Calculated properties

a mean-field microkinetic model on RPBE//rev-vdW-DF2 (worse than guessing on published processes) gives thermal ALD of TiAl on Al-terminated γ-TiAl(110) from Ti(N(CH3)2)4, then Al(CH3)3 (doses: 10 Pa for 2 s then 100 Pa for 10 s, with 5 s purges) (remark: this model missed its lab check; the model has no sink for the precursor's carbon, so any that stays limits growth; saturation is unsure, as dense layers rebuild the surface; the cycles deposit an excess of the co-reactant's metal, with solid C favoured; the co-reactant alone keeps depositing its own metal) a net Al deposition per ALD cycle at 400 °C of 5.6 atoms/nm² and a net Ti deposition per ALD cycle at 400 °C of 0.00 atoms/nm².
a mean-field microkinetic model on RPBE//rev-vdW-DF2 (worse than guessing on published processes) predicts that the thermal ALD recipe for NiAl that alternates Ni(CO)4 (first) and AlH3(N(CH3)3) (second) on (110)-oriented, Al/Ni-terminated NiAl (doses: 10 Pa for 2 s then 100 Pa for 10 s, with 5 s purges) (remark: this model missed its lab check; growth from the precursor alone may be false; the model has no sink for the precursor's carbon, so any that stays limits growth; the cycles deposit an excess of the co-reactant's metal; the co-reactant alone keeps depositing its own metal) has a net Al deposition per ALD cycle at 400 °C of 1.1e+07 atoms/nm² and a net Ni deposition per ALD cycle at 400 °C of 0.00 atoms/nm².
a mean-field microkinetic model on r2SCAN+rVV10//rev-vdW-DF2 (worse than guessing on published processes) gives the thermal ALD sequence of Ru(CO)5 followed by Al(CH3CH(CH2)CH3)3 for RuAl growth on (100)-oriented, Al-terminated RuAl (doses: 10 Pa for 2 s then 100 Pa for 10 s, with 5 s purges) (remark: this model missed its lab check; growth from the precursor alone may be false; the model has no sink for the precursor's carbon, so any that stays limits growth; no growth of RuAl, with solid Al2O3 favoured; that may be false, as this functional puts deposition too far uphill; the co-reactant alone keeps depositing its own metal; not yet steady) a net Al deposition per ALD cycle at 300 °C of 0.00 atoms/nm² and a net Ru deposition per ALD cycle at 300 °C of 0.00 atoms/nm².
a mean-field microkinetic model on r2SCAN+rVV10//rev-vdW-DF2 (worse than guessing on published processes) gives thermal ALD of IrAl on Al/Ir-terminated IrAl(110) from Ir(acac)(CO)2, then AlH(CH3)2 (doses: 10 Pa for 2 s then 100 Pa for 10 s, with 5 s purges, acac: acetylacetonate) (remark: this model missed its lab check; growth from the precursor alone may be false; the model has no sink for the precursor's carbon, so any that stays limits growth; no growth of IrAl, with solid C favoured; that may be false, as this functional puts deposition too far uphill; not yet steady) a net Al deposition per ALD cycle at 300 °C of 0.012 atoms/nm² and a net Ir deposition per ALD cycle at 300 °C of 0.00 atoms/nm².
a mean-field microkinetic model on rev-vdW-DF2 (worse than guessing on published processes) predicts that thermal ALD of Al3Ti on Al-terminated Al3Ti(110) from TiBr4, then Al(CH3)3, then H2 (doses: 10 Pa for 2 s then 100 Pa for 10 s then 100 Pa for 10 s, with 5 s purges) (remark: this model missed its lab check; saturation is unsure, as dense layers rebuild the surface; etching, with solid TiC favoured; that may be false, as this functional puts deposition too far uphill) has a net Al deposition per ALD cycle at 300 °C of -1.2 atoms/nm² and a net Ti deposition per ALD cycle at 300 °C of -0.40 atoms/nm².
a mean-field microkinetic model on RPBE//rev-vdW-DF2 (worse than guessing on published processes) gives thermal ALD of CuAl2 on Al-terminated θ-CuAl2(001) from Cu(hfac)2, then Al(N(CH3)2)3, then H2 (doses: 10 Pa for 2 s then 100 Pa for 10 s then 100 Pa for 10 s, with 5 s purges, hfac: hexafluoroacetylacetonate) (remark: this model missed its lab check; the precursor already loosens a ligand as it lands; the model has no sink for the precursor's carbon, so any that stays limits growth; saturation is unsure, as dense layers rebuild the surface; no growth of CuAl2, with solid C favoured; that may be false, as this functional puts deposition too far uphill) a net Al deposition per ALD cycle at 200 °C of 0.00 atoms/nm² and a net Cu deposition per ALD cycle at 200 °C of 0.00 atoms/nm².
a mean-field microkinetic model on RPBE//rev-vdW-DF2 (worse than guessing on published processes) gives the thermal ALD recipe for RhAl on RhAl(110) (Al/Rh termination, pulse 1: Rh(acac)(CO)2, pulse 2: Al(CH3)2Cl, pulse 3: H2) (doses: 10 Pa for 2 s then 100 Pa for 10 s then 100 Pa for 10 s, with 5 s purges, acac: acetylacetonate) (remark: this model missed its lab check; the model has no sink for the precursor's carbon, so any that stays limits growth; saturation is unsure, as dense layers rebuild the surface; self-limited growth, with solid Al2O3 favoured) a net Al deposition per ALD cycle at 400 °C of 0.91 atoms/nm² and a net Rh deposition per ALD cycle at 400 °C of 0.85 atoms/nm².
a mean-field microkinetic model on r2SCAN+rVV10//rev-vdW-DF2 (worse than guessing on published processes) predicts that thermal ALD of Al3Ta on Al-terminated Al3Ta(110) from Ta(N(CH3)2)5, then Al(N(CH3)2)3, then H2 (doses: 10 Pa for 2 s then 100 Pa for 10 s then 100 Pa for 10 s, with 5 s purges) (remark: this model missed its lab check; the model has no sink for the precursor's carbon, so any that stays limits growth; no growth of Al3Ta, with solid AlN favoured; that may be false, as this functional puts deposition too far uphill) has a net Al deposition per ALD cycle at 100 °C of 0.00 atoms/nm², a net Ta deposition per ALD cycle at 100 °C of 0.00 atoms/nm², a net Al deposition per ALD cycle at 200 °C of 0.00 atoms/nm² and a net Ta deposition per ALD cycle at 200 °C of 0.00 atoms/nm².